Task: estimate the r2SCAN+rVV10 result for the band of the C-H stretch of CH bonded to two C and Ru (5 modes per cell) at the reacting site before the step O-Ru(C5H5)(CO)2* + H2O → O-Ru(OH)(CO)2* + CpH (earlier: RuCpEt(CO)2 binds at O-H and loses Et as C2H6) on α-cristobalite SiO₂(101) surface with 4.9 single silanol groups per nm² (cell area 1.6 nm²) (remark: not checked against measurements).
Answer: I_IR per cell (E ⊥ surface) 7.7 km/mol